tetragonal Ca-Ir-Cu compound Ca2IrCu [P4/mmm, No. 123]; r2SCAN; interband ε2 (3 eV) 5.3; interband ε2 (5 eV) 5.3